First-principles data

| Formula | Symmetry | Case | Theory | Shortest B–B distance [Å] |
|---|---|---|---|---|
| Li8BC7 | C2/m | far pair | r²SCAN | 3.913 |